Calculated properties

wolframite-type FeNbO4
functional: r²SCAN+U
MFA critical temperature Tc: 68 K
paramagnetic Curie temperature θp: -72 K
bandwidth of the spin-wave dispersion: 8.2 meV
maximum magnon velocity: 5.7 km/s
min. magnon speed: 0.47 km/s
expt.: Curie-Weiss temperature = -122 K (monoclinic, fit above 60 K, minor α-Fe2O3 impurity, Curie-Weiss fit)

tetragonal Hg2IrF6 [P42/mnm]
functional: r²SCAN+rVV10
m(Ir): 0.50 Bohr magnetons